Calculated properties

Within r2SCAN, IrNiSi in P4/nmm, #129 is found to have a density of states N(E) averaged over approximately E_F ± 0.2 eV of 0.769 states/eV per atom.